Simulation summary

| crystal | symmetry | case | method | remark | ideal work of separation to form two relaxed surfaces in the most favorable configuration found with r2SCAN [J/m^2] |
|---|---|---|---|---|---|
| FeAl | Pm-3m | cleavage fracture on (100) planes, cut between atomic planes 1.42 Å apart, with Fe outermost on one side and Al on the other, reconstructed in a cell of 5.68 × 5.68 Å | RPBE on rescaled r2SCAN geometries | not checked against measurements | 4.79 |